Simulation summary

[DFT-r2SCAN] V5RuGe2 (P-4m2), Cu substituting for Ru, 1 in 4: substitution energy = 2.0 eV
[DFT-r2SCAN] Pt2In3 (P-3m1), Cu substituting for In (6-fold site), 1 in 18 (remark: doubtful): substitution energy = 0.8 eV
[DFT-HSE06] CuLa3GeS7 (P6_3), phosphorus at the sulfur position (PS) (site 2 of 3), substituted fraction x = 1/14 (remark: doubtful: it includes the strain energy of another functional's geometry): substitution energy = 2.9 eV
[r2SCAN+D3(BJ)-ATM] MoMg3O6 (R3), lithium at the magnesium position (LiMg) (site 1 of 3), substituted fraction x = 1/21: substitution energy = 3.7 eV
[SevenNet-l3i5 (machine-learned potential)] CrTa2B2 (P4/mbm), manganese at the chromium position (MnCr), substituted fraction x = 1/6: substitution energy = 0.1 eV
[r2SCAN+SOC] NiPtTi2Si2 (R3m), tantalum at the titanium position (TaTi) (10-fold site), substituted fraction x = 1/8 (remark: doubtful: it includes the strain energy of another functional's geometry): substitution energy = 1.4 eV
[MACE-MPA-0 (machine-learned potential)] Cu2Mg2Ba3Sb4 (P-3m1), phosphorus at the antimony position (PSb) (4-fold site), substituted fraction x = 1/16: substitution energy = -0.3 eV
[DFT-PBEsol] AgTi2 (I4/mmm), rhodium at the silver position (RhAg), substituted fraction x = 1/9: substitution energy = -1.1 eV
[MS-PBEl] chalcopyrite SnZnAs2, phosphorus at the arsenic position (PAs), substituted fraction x = 1/16 (remark: doubtful: it includes the strain energy of another functional's geometry): substitution energy = 0.0 eV
[DFT-HSE06] Al3CoRhRu (P3m1), cadmium at the aluminum position (CdAl) (next to 6 Al, 3 Co, 2 Rh and 3 Ru), substituted fraction x = 1/18: substitution energy = 3.2 eV
[DFT-PBEsol] Ag3Au2 (I4/mmm), indium at the silver position (InAg) (next to 8 Ag and 4 Au), substituted fraction x = 1/15 (remark: doubtful): substitution energy = -0.3 eV
[DFT-HSE06] RuYKH6 (F-43m), barium at the potassium position (BaK), substituted fraction x = 1/8 (remark: doubtful: it includes the strain energy of another functional's geometry): substitution energy = 0.1 eV
[DFT (LDA)] SnGe6 (Imm2), arsenic at the germanium position (AsGe) (site 2 of 7), substituted fraction x = 1/24 (remark: doubtful: it includes the strain energy of another functional's geometry): substitution energy = 0.5 eV
[r2SCAN+SOC] Ti3TaC4 (Pm-3m), germanium at the carbon position (GeC) (next to 2 Ta and 4 Ti), substituted fraction x = 1/16 (remark: doubtful): substitution energy = 4.3 eV
[DFT-r2SCAN] Ta3Hf2Ge4 (P2_1/c), zinc at the germanium position (ZnGe) (next to 1 Ge, 4 Hf and 4 Ta), substituted fraction x = 1/16: substitution energy = 0.2 eV
[DFT-r2SCAN] Ba5Ga5Sn (P-6m2), Pb substituting for Sn, 1 in 4: substitution energy = 0.1 eV